First-principles data

| Formula | Symmetry | Case | Theory | Result | experiment |
|---|---|---|---|---|---|
| alpha-Zr | - | +0.5% [0001] uniaxial strain | PBE | lowest zone-center optical phonon frequency (negative if imaginary) 75.42 cm^-1 | - |
| Mn4 Sc1 Ta1 | P-6m2 | +1.6% biaxial strain parallel to (0001) | PET-OMat-S (machine-learned potential) | strain-induced change in total energy 4.967 meV atom⁻¹; direction-averaged in-plane stress σip (positive for tension) 3.496 GPa | - |
| Ga1 In1 Te4 Zn1 | C2 | +3% biaxial strain parallel to (001) | WC | directional harmonic mean hole mass ⟨1/mh*⟩⁻¹ 0.166 m_0; strain-induced change in total energy 11.41 meV atom⁻¹; direction-averaged in-plane stress σip (positive for tension) 1.957 GPa | - |
| 2H-SiC | - | -0.5% biaxial strain parallel to (0001) | GW (G₀W₀@LDA) | calculated bandgap energy 3.2 eV | unstrained SiC (2H, P63mc): band gap 3.2 eV |
| Ag1 Ga1 Y2 | P4/mmm | P = 3 GPa | PET-OMat-S (machine-learned potential) | volume 23 A^3/atom | - |
| Ca1 F6 Mg1 Rb2 | Fm-3m | -0.5% [001] uniaxial strain | PBE | strain-induced change in total energy 0.114 meV atom⁻¹; uniaxial tensile stress (negative in compression) -0.487 GPa | - |
| Al2 Cd2 In1 O8 Sc1 | Pm | P = 3 GPa | PBE | me* 0.31 m_0 | - |
| L12 PdPt3 | - | - | PET-OMat-S (machine-learned potential) | G_VRH 41.69 GPa; polycrystalline Young's modulus (Hill) 117.8 GPa; C11 251.8 GPa; C12 211.1 GPa; C44 67.03 GPa; Poisson's ratio (Hill) 0.413 | - |
| Co2 Fe1 Mn1 Ni4 | Pmm2 | +2.4% [001] uniaxial strain | MEAM (force field) | volume 11 A^3/atom | - |
| rutile HfO2 | P42/mnm | +1.6% biaxial strain in the (001) plane, other dimensions held | rSCAN | calculated bandgap energy 4.4 eV | HfO2 (phase not stated): band gap 6.0 eV (gate oxide) |
| ordered Mg0.375Zn0.625O | Imm2 | +0.75% biaxial strain parallel to (010) | CHGNet 0.3.0+D3(BJ) (machine-learned potential) | volume 13 A^3/atom | - |
| NiO | P42/mmc | - | LDA | lowest zone-center optical phonon frequency (negative if imaginary) 219.0 cm^-1 | - |
| Hf1 Mg2 O6 Sn1 | R3 | - | PBEsol | volume 11 A^3/atom | - |
| Cs2LiBiCl6 | P4/mmm | - | HSE06@PBE | calculated bandgap energy 2.4 eV | - |
| S8 Ti5 | C2/m | -1.2% biaxial strain parallel to (001) | SevenNet-0 (machine-learned potential) | strain-induced change in total energy 1.903 meV atom⁻¹; direction-averaged in-plane stress σip (positive for tension) -1.414 GPa | - |
| ordered Zn0.5Cd0.5Se0.5Te0.5 | Pmm2 | +2% [010] uniaxial strain | GLLB-SC | calculated bandgap energy 1.3 eV | - |